Simulation summary

PBEsol ΔSCF on r2SCAN+rVV10 geometries run on InGaZnO4 (amorphous, bare surface), surface Ga atom (bonded to 3 O, and to N of the adsorbate; 1.0 Å below the adsorbate-free surface's top heavy atom) beside reacted Ta(NMe2)5 (split into C8H24N4Ta (on Ga and O) and C2H6N (on Ga)), surface concentration Γ = 0.86 nm⁻² (remark: its lab check passed, but had no case like this; one small patch, and a learned potential made the glass; its calibration, in a metal, may not carry over; other products may be lower) finished: binding energy E_b of the gallium 2p3/2 level with respect to the vacuum level of the surface without adsorbates (calibrated to one measured line) = 1123.12 eV